Computed values

Compound; System; Method; Remark; Electronic reaction energy [eV]; Reaction free energy with each gas at 1 bar (200 °C) [eV]; Reaction free energy with each gas at 1 bar (300 °C) [eV]; Reaction free energy with each gas at 1 bar (400 °C) [eV]
reaction Co(Me-amd)2(g) + Si2H6(g) → CoSi2(s) + 2 CH3CHNCH3(g) + 2 HCN(g) + 4 H2(g); Me-amd: N,N'-dimethylacetamidinate; rev-vdW-DF2; this method missed its lab check, putting depositions too far uphill; 0.79; -3.38; -4.13; -4.87
reaction Cu(hfac)2(g) + 16/3 NH3(g) → Cu(s) + 3 C2H2(g) + 4 CO(g) + 8/3 N2(g) + 12 HF(g); hfac: hexafluoroacetylacetonate; rev-vdW-DF2; this method missed its lab check, putting depositions too far uphill; 8.46; -4.16; -6.52; -8.89
the reaction Mo(C6H6)2(g) + 2/3 Si3H8(g) → MoSi2(s) + 2 C6H6(g) + 8/3 H2(g); -; rev-vdW-DF2; this method missed its lab check, putting depositions too far uphill; -3.39; -5.08; -5.41; -5.74